Computed values

| Compound | Symmetry | Theory | Volume [Å³/atom] |
|---|---|---|---|
| In4GaP4Bi | Imm2, No. 44 | r2SCAN | 26.8 |
| SiSTe | R-3m, No. 166 | vdW-DF3-opt2 | 22.5 |